DFT results

Al2ZnMn2Si2 [I4/mmm]
functional: r2SCAN meta-GGA
atomic volume: 12.2 Å^3/atom